{"compound": "Sr₂ZrSnO₆", "space_group": "P2₁/c", "system": "(010) surface plane, 8.7 Å thick film", "method": "HSE06", "IP [eV]": 6.8}
{"compound": "FrInO2", "space_group": "I-42d", "system": "(110) surface, 11.2 Å film", "method": "HSE06", "IP [eV]": 5.2}
{"compound": "monoclinic ZrO₂", "system": "(110) surface plane, 3.6 Å thick film", "method": "optB88-vdW", "IP [eV]": 6.8}
{"compound": "SrS₂O₆", "space_group": "R3", "system": "sheet, 4-layer-thick film", "method": "HSE06+D3", "IP [eV]": 9.0}
{"compound": "Na2PdH6", "space_group": "Fm-3m", "system": "(111) surface, 16.7 Å film", "method": "HSE12s", "IP [eV]": 6.4}
{"compound": "AcFI₂", "system": "sheet", "method": "TASK", "IP [eV]": 7.2}
{"compound": "SrCaSn", "space_group": "F-43m", "system": "(110) surface plane, 13.6 Å thick film", "method": "PBEsol", "IP [eV]": 3.3}
{"compound": "Cs₅AuBr₄", "space_group": "I4/mmm", "system": "(110) surface plane, 14.4 Å thick film", "method": "r²SCAN", "IP [eV]": 4.8}
{"compound": "TiMnO₄", "space_group": "I-4m2", "system": "(100) surface plane, 7.4 Å thick film", "method": "BLYP", "IP [eV]": 6.1}
{"compound": "La2GeI2", "space_group": "R-3m", "system": "sheet, 2 layers", "method": "rVV10", "IP [eV]": 5.0}
{"compound": "OsBiSe", "space_group": "P21/c", "system": "(010) surface, 16.0 Å film", "method": "HISS", "IP [eV]": 4.8}
{"compound": "MgCdZnTe₃", "space_group": "Imm2", "system": "(100) surface plane, 8.9 Å thick film", "method": "HSE06", "IP [eV]": 5.9}
{"compound": "InAl₃P₃As", "space_group": "Cm", "system": "(010) surface plane, 7.9 Å thick film", "method": "r²SCAN", "IP [eV]": 5.8}
{"compound": "Cs2PtF6", "space_group": "P-3m1", "system": "(11-20) surface, 12.4 Å film", "method": "HSE03", "IP [eV]": 7.3}
{"compound": "AsS₂", "system": "V_S[0] defect (next to 1 S) in a sheet, calculated in a cell of 30 atoms", "method": "vdW-DF2", "IP [eV]": 5.8}
{"compound": "PbS₂", "space_group": "Pa-3", "system": "(110) surface plane, 9.7 Å thick film", "method": "r2SCAN+SOC", "IP [eV]": 4.8}
{"compound": "GaAlNAs", "space_group": "P2221", "system": "(110) surface, 7.1 Å film", "method": "r²SCAN", "IP [eV]": 5.1}
{"compound": "WTiO₄", "space_group": "P2₁", "system": "(001) surface plane, 15.2 Å thick film", "method": "WC", "IP [eV]": 5.9}
{"compound": "CdHg₂SeTe₂", "space_group": "Imm2", "system": "(100) surface plane, 4.5 Å thick film", "method": "LDA", "IP [eV]": 5.4}
{"compound": "InGaNAs", "space_group": "Pmc2₁", "system": "(110) surface plane, 6.6 Å thick film", "method": "HISS+SOC", "IP [eV]": 5.9}
{"compound": "BaZnP", "space_group": "C2/m", "system": "(100) surface plane, 11.4 Å thick film", "method": "HSE06", "remark": "doubtful: this k-mesh is coarse for a metal", "IP [eV]": 3.3}
{"compound": "HBiSe₂O₆", "space_group": "Cc", "system": "sheet, 2-layer-thick film", "method": "SCAN", "remark": "doubtful", "IP [eV]": 6.2}
{"compound": "SrCaGe", "space_group": "P4/nmm", "system": "(100) surface, 22.0 Å film", "method": "HISS", "IP [eV]": 3.0}
{"compound": "TlAt", "space_group": "Fm-3m", "system": "(001) surface plane, 3.5 Å thick film", "method": "HSE06", "IP [eV]": 5.5}
{"compound": "Ti₂RuNiSb₂", "space_group": "I-42d", "system": "(110) surface plane, 6.3 Å thick film", "method": "r²SCAN", "IP [eV]": 4.2}
{"compound": "Pb₄O₂SBr₂", "space_group": "C2/m", "system": "(010) surface plane, 6.1 Å thick film", "method": "r2SCAN+rVV10", "IP [eV]": 5.2}
{"compound": "AgCd₂GaSe₄", "space_group": "Cm", "system": "(010) surface plane, 4.2 Å thick film", "method": "PBEsol+D3(BJ)", "IP [eV]": 5.6}
{"compound": "CaGa2SiN4", "space_group": "I-42m", "system": "(100) surface, 4.9 Å film", "method": "HISS+SOC", "IP [eV]": 5.9}
{"compound": "MgHgS₂", "space_group": "Cm", "system": "(010) surface plane, 3.8 Å thick film", "method": "WC", "IP [eV]": 5.8}
{"compound": "BiInTe3", "space_group": "P21/m", "system": "sheet, 2 layers", "method": "r2SCAN-L", "IP [eV]": 5.1}
{"compound": "CrSeI", "space_group": "Pmmn", "system": "sheet, 3-layer-thick film", "method": "r2SCAN+rVV10", "IP [eV]": 5.7}
{"compound": "LaCoO3", "space_group": "Pnma", "system": "(100) surface, 5.3 Å film", "method": "HSE06", "IP [eV]": 6.2}